tetragonal Rb₂TeAt₆ (I4/m, tetragonal) by PBEsol -> formation energy -0.8 eV per atom
monoclinic Ni₃Se₄ by r2SCAN+rVV10 (remark: doubtful: it includes the strain energy of another functional's geometry) -> formation energy -0.3 eV per atom